Formula  Symmetry  Case  Functional  Result
low-cristobalite SiO2 (101) facet terminated by single silanols at 4.9/nm²  -  intact adsorbed CoCp(CO)2, coverage 0.61 per nm²  r2SCAN on r2SCAN+rVV10 geometries  adsorption-induced vacuum level shift ΔE_vac (relative to the surface without adsorbate) -0.57 eV
boron phosphide  No. 216  four-layer hexagonal inclusion on (111), both faces together  PBEsol on r2SCAN geometries  potential energy offset for electrons across the fault, cation-face side minus anion-face side -0.205 eV